Simulation summary

| compound | space group | case | method | remark | E_f [eV] |
|---|---|---|---|---|---|
| Tl2HgSiSe4 | I-42m | neutral Tl vacancy, 32-atom cell, from the pure elements | SOGGA | - | 1.11 |
| Pt3Sr | #166 | neutral point defect Vac_Pt (site 1 of 3), Sr-rich limit, 36-atom supercell | HSE | doubtful: it includes the strain energy of another functional's geometry | 1.31 |
| Al9BaFe2 | #191 | neutral point defect Vac_Fe, relative to the pure elements, supercell of 24 atoms | GGA-PBEsol | - | 1.57 |
| Ag3Bi3GaS8 | #166 | neutral point defect Ga_S (5-fold site), relative to the pure elements, supercell of 30 atoms | HSE | doubtful: it includes the strain energy of another functional's geometry | 0.12 |
| Ca4SSb2 | #122 | neutral point defect H_i, relative to the pure elements, supercell of 28 atoms | HSE | doubtful: it includes the strain energy of another functional's geometry | 0.78 |
| AgAu7Ga2Sb2 | #139 | neutral point defect Vac_Sb, relative to the pure elements, supercell of 24 atoms | PET-OMAD-S (machine-learned potential) | - | 1.06 |
| Br3ClCs2Hg | #71 | neutral point defect Hg_i, relative to the pure elements, supercell of 35 atoms | GGA-PBEsol | - | 0.63 |
| NiP2Si | #115 | neutral point defect Vac_P, relative to the pure elements, supercell of 32 atoms | r²SCAN | - | 3.17 |
| Au10SrZn2 | #2 | neutral point defect Vac_Au (14-fold site), relative to the pure elements, supercell of 26 atoms | PET-OMAD-S (machine-learned potential) | - | 0.48 |
| Ag2Cu3NiSn2 | #25 | neutral point defect Ni_Cu (next to 4 Ag, 4 Cu and 4 Sn), relative to the pure elements, supercell of 32 atoms | HSE | doubtful: it includes the strain energy of another functional's geometry | -0.17 |
| Cd4SSe3 | #38 | neutral point defect Se_S, relative to the pure elements, supercell of 32 atoms | PET-MAD-S 1.6 (machine-learned potential) | - | 0.09 |
| As5Ga6InSb2 | #44 | neutral point defect Vac_As (site 5 of 5), relative to the pure elements, supercell of 28 atoms | GGA-PBEsol | - | 2.70 |
| Ca2InO6Os | #14 | neutral point defect Ca_In, relative to the pure elements, supercell of 40 atoms | r²SCAN | not the ground state | -2.44 |
| Au4Mg2PdZn | #123 | neutral point defect Pd_Au, relative to the pure elements, supercell of 32 atoms | GGA-PBEsol | doubtful | -0.30 |
| Mg5Sc3 | #65 | neutral point defect Vac_Sc (8-fold site), Mg-rich limit, 32-atom supercell | GGA-PBEsol | - | 0.98 |
| Ge3Si | #59 | neutral point defect Vac_Si, Si-rich limit, 32-atom supercell | PET-OMAD-S (machine-learned potential) | - | 2.16 |
| LaPt5Sb | P-1 | neutral Sb-on-Pt antisite (site 1 of 5), 42-atom cell, from the pure elements | PET-MAD-S 1.6 (machine-learned potential) | - | -0.02 |
| N3Nb2Ta | #164 | neutral point defect Vac_Ta, relative to the pure elements, supercell of 48 atoms | PET-OMAD-S (machine-learned potential) | - | 1.09 |
| HfV6P4 | P-6m2 | neutral V vacancy (11-fold site), 33-atom cell, from the pure elements | optB88-vdW | doubtful: it includes the strain energy of another functional's geometry | 2.25 |
| In3Mg2Rh | #51 | neutral point defect Vac_In (8-fold site), relative to the pure elements, supercell of 24 atoms | r²SCAN | doubtful | 1.88 |
| BaLi3O12Ta4 | #204 | neutral point defect Vac_O, relative to the pure elements, supercell of 40 atoms | r²SCAN | - | 6.97 |
| Cd4S3Se2Zn | #8 | neutral point defect Vac_Cd (site 2 of 4), relative to the pure elements, supercell of 30 atoms | r2SCAN+SOC | doubtful: it includes the strain energy of another functional's geometry | 3.80 |
| Y3Ni7Ge4 | C2/m | neutral Y vacancy (site 2 of 2), 28-atom cell, from the pure elements | r2SCAN-L | doubtful: it includes the strain energy of another functional's geometry | 3.62 |
| Pd5S2 | P-1 | neutral S vacancy, 28-atom cell, S-rich | GGA-PBEsol | - | 1.66 |
| Pb3Se4Sn2Te | #8 | neutral point defect Pb_Sn (next to 6 Se), relative to the pure elements, supercell of 30 atoms | HSE | doubtful: it includes the strain energy of another functional's geometry | -0.46 |
| BrClSn | #62 | neutral point defect H_i, relative to the pure elements, supercell of 24 atoms | MACE-MPA-0 (machine-learned potential) | doubtful: it includes the strain energy of another functional's geometry | 1.07 |
| Ca2Ir4NiP3 | #115 | neutral point defect O_i, relative to the pure elements, supercell of 30 atoms | r2SCAN+rVV10 | - | -0.90 |
| Nb6FeRh | Pm-3 | neutral Fe vacancy, 32-atom cell, from the pure elements | PET-OMat-S (machine-learned potential) | - | 2.63 |
| GeIn4S3 | #139 | neutral point defect Vac_In (next to 1 Ge and 5 S), relative to the pure elements, supercell of 32 atoms | r²SCAN | - | 0.27 |
| Co5Ni6Pd | #65 | neutral point defect Vac_Co (site 2 of 3), relative to the pure elements, supercell of 36 atoms | BEEF-vdW | doubtful: it includes the strain energy of another functional's geometry | 1.36 |
| Ti2IrGe2 | P4/mnc | neutral H interstitial, 40-atom cell, from the pure elements | optB88-vdW | doubtful: it includes the strain energy of another functional's geometry | 0.14 |
| Hf2S4Te2Zr | #156 | neutral point defect Vac_Zr, relative to the pure elements, supercell of 36 atoms | HSE06+D3(BJ) | doubtful: it includes the strain energy of another functional's geometry | 5.49 |